First-principles data

compound & symmetry & method & Voigt–Reuss–Hill shear modulus [GPa] & isotropic Young's modulus in the Voigt–Reuss–Hill (VRH) scheme [GPa] & C11 [GPa] & C12 [GPa] & C13 [GPa] & C33 [GPa] \\
\hline
rhombohedral cadmium lead bromide (CdPbBr6) & R-3, #148 & SevenNet-l3i5 (machine-learned potential) & 5.32 & 13.96 & 14.87 & 6.43 & 14.50 & 34.46 \\